Calculated properties

[PBEsol] LaZn2SbAs (P4/nmm): density of states within about 0.2 eV of the Fermi level = 0.370 states/eV per atom
[HSE06] trigonal Y3PtCd2 (P-3m1, No. 164): density of states within about 0.2 eV of the Fermi level = 0.457 states/eV per atom
[WC] tetragonal Pd6CdSb (P4/mmm, No. 123), on the lattice of Pd6InSb: density of states within about 0.2 eV of the Fermi level = 0.670 states/eV per atom
[LDA] CrB-type ScSi, +2% biaxial strain in the (100) plane: density of states within about 0.2 eV of the Fermi level = 0.593 states/eV per atom, mean Fermi velocity = 3.883 10⁵ m/s
[AM05] orthorhombic La2YBiTe2 (Imm2, No. 44): density of states within about 0.2 eV of the Fermi level = 0.581 states/eV per atom
[WC] tetragonal RhPt8 (I4/mmm, No. 139): density of states within about 0.2 eV of the Fermi level = 1.882 states/eV per atom
[LDA] Ta4VW (C2/m): density of states within about 0.2 eV of the Fermi level = 1.239 states/eV per atom
[PBEsol] rhombohedral VMo2C2 (R-3m, No. 166): density of states within about 0.2 eV of the Fermi level = 0.536 states/eV per atom, shear modulus (Hill average) = 135.2 GPa, Young's modulus (Hill average) = 352.7 GPa, elastic constant C11 = 527.8 GPa, elastic constant C12 = 157.7 GPa, elastic constant C13 = 213.4 GPa
[HSE06] cubic MoPtPdCu (F-43m, No. 216), on the lattice of CoPtPdCu: density of states within about 0.2 eV of the Fermi level = 0.819 states/eV per atom, mean Fermi velocity = 3.233 10⁵ m/s
[PBEsol] tetragonal Zn2ScPd3 (P4/mmm, No. 123): density of states within about 0.2 eV of the Fermi level = 0.314 states/eV per atom
[LDA] cubic VAg3 (Pm-3m, No. 221): density of states within about 0.2 eV of the Fermi level = 0.723 states/eV per atom, mean Fermi velocity = 3.497 10⁵ m/s, spin polarisation near the Fermi level = 24.59 %, largest spin moment on one atom = 2.387 μB
[LDA] cubic AsTe (Fm-3m, No. 225): density of states within about 0.2 eV of the Fermi level = 0.494 states/eV per atom, mean Fermi velocity = 15.78 10⁵ m/s
[HSE06] TiPt2CoGe2 (P-6m2): density of states within about 0.2 eV of the Fermi level = 0.361 states/eV per atom, spin polarisation near the Fermi level = 7.41 %, largest spin moment on one atom = 1.932 μB
[r²SCAN] tetragonal Zn2N (P42/mnm, No. 136), on the lattice of Co2N: density of states within about 0.2 eV of the Fermi level = 0.396 states/eV per atom
[r²SCAN] orthorhombic Sr4AgCu3 (Pmm2, No. 25), +0.5% uniaxial strain along [100]: density of states within about 0.2 eV of the Fermi level = 0.539 states/eV per atom, energy relative to the unstrained cell = -0.001 meV/atom, uniaxial stress, positive in tension = 0.137 GPa
[HISS] monoclinic AuNi3Sn3 (Cm, No. 8): density of states within about 0.2 eV of the Fermi level = 0.292 states/eV per atom
[vdW-DF] MgCoCu2B (P4/mmm): density of states within about 0.2 eV of the Fermi level = 0.625 states/eV per atom
[HSE06] hexagonal Sc2PtPdGa2 (P-6m2, No. 187): density of states within about 0.2 eV of the Fermi level = 0.298 states/eV per atom
[r²SCAN] orthorhombic CaCoRh4P2 (Immm, No. 71): density of states within about 0.2 eV of the Fermi level = 0.544 states/eV per atom
[r²SCAN] trigonal ZrCr3Al2C2 (P3m1, No. 156): density of states within about 0.2 eV of the Fermi level = 0.584 states/eV per atom, shear modulus (Hill average) = 123.9 GPa, Young's modulus (Hill average) = 300.3 GPa, elastic constant C11 = 328.5 GPa, elastic constant C12 = 78.61 GPa, elastic constant C13 = 109.3 GPa
[AM05] LaZnSi2 (P21/m): density of states within about 0.2 eV of the Fermi level = 0.363 states/eV per atom
[optPBE-vdW] tetragonal Ni5CuP (P4/mmm, No. 123), on the lattice of Pt5CuP: density of states within about 0.2 eV of the Fermi level = 1.634 states/eV per atom, spin polarisation near the Fermi level = -28.61 %, largest spin moment on one atom = 0.248 μB
[vdW-DF] Sc2PtCu2 (I4/mmm): density of states within about 0.2 eV of the Fermi level = 0.400 states/eV per atom
[r²SCAN+rVV10] orthorhombic NiSi (Pmmn, No. 59), +3.38% shear strain between [001] and [010]: density of states within about 0.2 eV of the Fermi level = 0.257 states/eV per atom, mean Fermi velocity = 6.126 10⁵ m/s, energy relative to the unstrained cell = 5.632 meV/atom, shear stress = 4.741 GPa
[HSE06] trigonal In2Al2NAs3 (P3m1, No. 156): density of states within about 0.2 eV of the Fermi level = 0.041 states/eV per atom
[PBEsol] Hf3Co4Al (R-3m): density of states within about 0.2 eV of the Fermi level = 0.588 states/eV per atom, spin polarisation near the Fermi level = 8.52 %, shear modulus (Hill average) = 78.29 GPa, Young's modulus (Hill average) = 204.0 GPa, elastic constant C11 = 280.8 GPa, elastic constant C12 = 118.2 GPa
[LDA] tetragonal CrMoN2 (P4/mmm, No. 123), at 6 GPa: density of states within about 0.2 eV of the Fermi level = 0.756 states/eV per atom, mean Fermi velocity = 3.815 10⁵ m/s, spin polarisation near the Fermi level = 11.62 %, largest spin moment on one atom = 1.872 μB
[r²SCAN] cubic CuAg3 (Pm-3m, No. 221) (remark: doubtful): density of states within about 0.2 eV of the Fermi level = 0.322 states/eV per atom
[PBEsol] tetragonal Sr2FeIr4Ge3 (P-4m2, No. 115), +1.5% uniaxial strain along [110], other dimensions held: density of states within about 0.2 eV of the Fermi level = 0.575 states/eV per atom, spin polarisation near the Fermi level = -33.71 %, largest spin moment on one atom = 2.770 μB, energy relative to the unstrained cell = 2.580 meV/atom, uniaxial stress, positive in tension = 3.120 GPa
[r²SCAN-L] elpasolite Cs2NaSmCl6, at 4 GPa: density of states within about 0.2 eV of the Fermi level = 0.850 states/eV per atom, spin polarisation near the Fermi level = 100 %, largest spin moment on one atom = 4.997 μB
[r²SCAN] monoclinic In4Se3S2 (C2/m, No. 12): density of states within about 0.2 eV of the Fermi level = 0.241 states/eV per atom
[N12] PdAu2Sn4 (R-3m): density of states within about 0.2 eV of the Fermi level = 0.419 states/eV per atom